ZrAsBr, sheet, two layers, parallel, As over Br; HSE06@PBE (remark: doubtful); ionisation energy: 5.00 eV
PtSSe, sheet, two layers, turned 180°, Se over Pt; DFT-LDA (remark: doubtful); ionisation energy: 6.18 eV
PtSe2, 2D sheet, bilayer, 180° twist, Se above subsurface Se; PBE+D3(BJ) (remark: doubtful); ionisation energy: 4.92 eV
BiSbSeTe2, 2D sheet, bilayer, 180° twist, Te on top of Se; r²SCAN+D3(BJ) (remark: doubtful); ionisation energy: 5.04 eV
PtS2, 2D sheet; DFT (PBE); ionisation energy: 6.35 eV
MoS2, 2D sheet; rev-vdW-DF2; ionisation energy: 6.15 eV
GaSe, sheet, two layers, turned 180°, Se over a hollow; DFT-LDA; ionisation energy: 5.61 eV
InGaS2, sheet, two layers, turned 180°, S over Ga; PBE+D3 (remark: doubtful); ionisation energy: 5.71 eV
MoSe2, 2D sheet, bilayer, 0° twist, Se atop Se; PBE+D2; ionisation energy: 5.28 eV
Sb2SeTe2, sheet; PBE+D3 (remark: doubtful); ionisation energy: 5.42 eV
WSSe, 2D sheet, bilayer, 180° twist, S on top of W; HSE06@PBE (remark: doubtful); ionisation energy: 4.50 eV
SnSe2, sheet, two layers, parallel, Se over a deeper Se; PBE+D3; ionisation energy: 5.75 eV
WS2, 2D sheet, bilayer, 0° twist, S atop S; r2SCAN meta-GGA; ionisation energy: 5.70 eV
MoSeTe, 2D sheet; vdW-DF (remark: doubtful); ionisation energy: 5.75 eV
BeSiCS, sheet, two layers, parallel, S over Be; PBEsol+D3(BJ) (remark: doubtful); ionisation energy: 4.64 eV
Bi2Te3, 2D sheet, bilayer, 0° twist, Te atop Bi; PBE+D3(BJ); ionisation energy: 5.01 eV
BiSnSbTe4, 2D sheet; DFT (PBEsol); ionisation energy: 5.02 eV
Bi2Se3, 2D sheet, untwisted bilayer, Se over a subsurface Se site of the other layer; PBE+D3(BJ); ionisation energy: 5.55 eV
SnSSe, sheet, two layers, turned 180°, S over Se; DFT-LDA (remark: doubtful); ionisation energy: 5.77 eV
ZrSSe, 2D sheet, bilayer, 180° twist, S on top of Zr; HSEsol (remark: doubtful); ionisation energy: 6.33 eV
InScSTe2, sheet, two layers, parallel, S over In; PBE+D3(BJ) (remark: doubtful); ionisation energy: 4.86 eV
MoSTe, 2D sheet, bilayer, 180° twist, S on top of Mo; r2SCAN meta-GGA (remark: doubtful); ionisation energy: 3.36 eV
InTe, 2D sheet, bilayer, 180° twist, Te on top of In; DFT-LDA; ionisation energy: 5.09 eV
InS, 2D sheet, bilayer, one layer rotated by 180°, S directly above S; r²SCAN+D3(BJ); ionisation energy: 6.47 eV